* LiNbO3-type LiTaO₃, -1.2% biaxial strain in the (11-20) plane: DFT-PBEsol calculated band gap E_g 3.9 eV; vs observed: unstrained LiTaO3 (R3c): band gap = 4.7 eV